cubic calcium fluoride (Fm-3m, No. 225); PBE0; highest Γ phonon frequency (with NAC) 469 cm⁻¹; LO phonon frequency at Γ 469 cm⁻¹ [observed: zone-centre LO phonon 463 cm⁻¹ (fluorite, 298 K)]